DFT results

With r²SCAN+rVV10, we obtain for the reaction C2H5* → H* + C2H4(g) (β-hydride elimination; the group's β H atom goes to a surface N atom that is three or more bonds from its site) at two bonded surface atoms (In-C2H5 and N-H) on otherwise unpassivated InN(10-10) surface (cell cross-section 1.61 nm² parallel to the surface) a H–N distance for the bond formed in the reaction, in the product of 1.02 angstrom.